Calculated properties

orthorhombic Ni5MnO10B2 in No. 26 by r²SCAN+U => computed band gap of the insulating spin channel 2.86 eV